Calculated properties

formula	space group	functional	result
ordered Cs₀.₅Rb₀.₅PbBr₃	No. 31	DFT-PBEsol	calculated band gap 2.71 eV
intermetallic Ba₂PtAu	No. 38	DFT-HSE06	lowest zone-centre optic mode frequency (negative when imaginary) 50.61 cm-1